crystal, symmetry, functional, result
RaNiCm₂O₅, Immm, r2SCAN+U, "sizes of spin moments (with spin-orbit coupling, Ni) 1.62 μB; sizes of spin moments (with spin-orbit coupling, Cm) 6.18 μB"
Fr2LiCr3F12, R-3m, r2SCAN+U, "sizes of spin moments (with spin-orbit coupling, Cr) 2.37 μB; net spin moment (with spin-orbit coupling) 9.00 μB per formula unit"
Np₃Ba₄LiO₁₂, R-3, r2SCAN+U, "sizes of spin moments (with spin-orbit coupling, Np) 1.62 μB; net spin moment (with spin-orbit coupling) 5.65 μB per formula unit"
Cr₂PbRb₃Cl₉, C2, r2SCAN+U+rVV10, "sizes of spin moments (with spin-orbit coupling, Cr) 3.44 μB; net spin moment (with spin-orbit coupling) 7.99 μB per formula unit"
PuRb₂O₂Br₄, C2/m, r2SCAN+U, "sizes of spin moments (with spin-orbit coupling, Pu) 1.51 μB; net spin moment (with spin-orbit coupling) 1.89 μB per formula unit"
SnNpTlBr₆, P-31c, r2SCAN+rVV10, "sizes of spin moments (with spin-orbit coupling, Np) 3.63 μB; net spin moment (with spin-orbit coupling) 3.88 μB per formula unit"
FeBiEu₂O₇, Imma, r2SCAN+U, "sizes of spin moments (with spin-orbit coupling, Eu) 6.01 μB; sizes of spin moments (with spin-orbit coupling, Fe) 3.94 μB; net spin moment (with spin-orbit coupling) 16.95 μB per formula unit"
Al₃Hf₂Mg, P6₃/mmc, r2SCAN meta-GGA, "sizes of spin moments (with spin-orbit coupling, Hf) 0.14 μB; net spin moment (with spin-orbit coupling) 0.38 μB per formula unit"
Fe₂Hf₃Sc₂, C2/m, r2SCAN meta-GGA, "sizes of spin moments (with spin-orbit coupling, Fe) 1.33 μB"
ZnIr₂Mn, Fm-3m, r2SCAN meta-GGA, "sizes of spin moments (with spin-orbit coupling, Mn) 3.47 μB"
HfNiRhPt, Pmmm, r2SCAN meta-GGA, "sizes of spin moments (with spin-orbit coupling, Ni) 0.53 μB; sizes of spin moments (with spin-orbit coupling, Rh) 0.21 μB; net spin moment (with spin-orbit coupling) 0.65 μB per formula unit"
Rb2KOsO4, I4/mmm, r2SCAN meta-GGA, "sizes of spin moments (with spin-orbit coupling, Os) 0.32 μB"
NaScNp2O8, Cmmm, r2SCAN meta-GGA, "sizes of spin moments (with spin-orbit coupling, Np) 0.86 μB"
V3W3Al2, R32, r2SCAN meta-GGA, "sizes of spin moments (with spin-orbit coupling, V) 0.26 μB; net spin moment (with spin-orbit coupling) 0.86 μB per formula unit"
SrMn₄Cm₃O₁₂, Pm, r2SCAN+U, "sizes of spin moments (with spin-orbit coupling, Mn) 3.31 μB; sizes of spin moments (with spin-orbit coupling, Cm) 6.24 μB; net spin moment (with spin-orbit coupling) 5.51 μB per formula unit"
MgHfCo4, F-43m, r2SCAN meta-GGA, "sizes of spin moments (with spin-orbit coupling, Hf) 0.36 μB; sizes of spin moments (with spin-orbit coupling, Co) 1.57 μB; net spin moment (with spin-orbit coupling) 5.07 μB per formula unit"